Simulation summary

formula & case & theory & remark & result \\
\hline
vacuum-separated ZrO2 (001) slab containing 6 cation planes and constructed from the non-centrosymmetric orthorhombic structure (space group Pca2_1) & polarization along c, 1 F⁻ adsorbed on the positive surface and 1 O replaced by F on the negative surface per 27 Å² cell & one-shot HSE06 on r2SCAN+rVV10 orbitals and geometries & not checked against measurements; the k-mesh can miss a band edge & ionisation energy (polarization's positive face) 7.01 eV; ionisation energy (polarization's negative face) 8.08 eV; electron affinity (polarization's positive face) 2.24 eV; electron affinity (polarization's negative face) 3.31 eV; theoretical band gap (counting any surface states) 4.77 eV \\
freestanding Hf0.5Zr0.5O2 membrane with (010) faces and 6 cation layers, derived from the monoclinic P21/c polymorph & Hf and Zr on alternating planes, each surface covered with 2 H2O per 27 Å² cell & one-shot HSE06 on r2SCAN+rVV10 orbitals and geometries & this method missed its lab check; sensitive to the arrangement of H; the k-mesh can miss a band edge & ionisation energy (from the bulk band edge, mean of both faces) 6.74 eV \\
vacuum-separated HfO2 (111) slab containing 5 cation planes and constructed from the non-centrosymmetric orthorhombic structure (space group Pca2_1) & polar c axis, 1×2 supercell, 1 OH⁻ adsorbed on the positive surface and as many H⁺ on the negative surface per 90 Å² cell & one-shot HSE06 on r2SCAN+rVV10 orbitals and geometries & not checked against measurements; sensitive to the arrangement of H; the k-mesh can miss a band edge & ionisation energy (polarization's positive face) 6.55 eV; ionisation energy (polarization's negative face) 7.46 eV; electron affinity (polarization's positive face) 1.55 eV; electron affinity (polarization's negative face) 2.47 eV; theoretical band gap (counting any surface states) 4.99 eV \\